Calculated properties

Formula	Case	Functional	Remark	C_Q (e²qQ/h) of ¹¹⁵In [MHz]
indium zinc oxide (amorphous, 2 In per 1 Zn)	In atom (bonded to 5 O; 3.36 Å from the defect) at interstitial H (charge +1; as a hydroxyl; nearest metals In at 2.6 Å, In at 2.6 Å, In at 2.9 Å, In at 3.4 Å and In at 3.5 Å)	LAK on r2SCAN geometries	such values missed their lab check, which had only other elements; a learned potential made the glass; the sign means little, as η is near 1	-138
amorphous 3:1:1 indium-gallium-zinc oxide	In atom (bonded to 5 O; 3.39 Å from the defect) at interstitial H (charge -1; as H on metal; nearest metals Ga at 1.8 Å, In at 1.9 Å, Zn at 3.0 Å, In at 3.4 Å and In at 3.4 Å)	LAK on r2SCAN geometries	such values missed their lab check, which had only other elements; a learned potential made the glass; usually not the lowest form at this charge	222